Computed values

r²SCAN gives Ag2HgGeS4 (space group Pc) a volume of 23.2 Å³ per atom.
r²SCAN predicts that tetragonal Al5Mn2Ti (space group #123) has a volume of 14.9 Å³ per atom.